In3Al3AsP5 (Cm); r2SCAN+D3(BJ) (remark: doubtful: it includes the strain energy of another functional's geometry); enthalpy of mixing ΔH_mix from the Cm end members InAlAs₂ and InAlP₂: 3.158 meV atom⁻¹